DFT results

| crystal | symmetry | case | theory | energy relative to the unstrained cell [meV/atom] | uniaxial stress, positive in tension [GPa] |
|---|---|---|---|---|---|
| SrCO3 | R3m | +0.75% uniaxial strain along [0001] | BEEF-vdW | 0.018 | 0.314 |